Simulation summary

compound, system, method, remark, quadrupole coupling C_Q of ¹⁷O [MHz]
amorphous InGaZnO₄ (a-InGaZnO₄), "O atom (bonded to 2 In, 1 Ga and 1 Zn; 2.72 Å from the defect) at an O vacancy holding two H (charge 0; as two H on metals; the missing O was bonded to 1 Ga and 3 Zn; nearest metals Zn at 1.7 Å, Zn at 1.9 Å, Zn at 2.5 Å, Ga at 3.1 Å and In at 3.4 Å)", HSE06 on r2SCAN geometries, such values missed their lab check; a learned potential made the glass, 2.30